formula	space group	system	method	defect formation enthalpy ΔH_f [eV]
GaIrTh	P-62m	neutral Ga monovacancy, Ga-rich	r2SCAN	2.17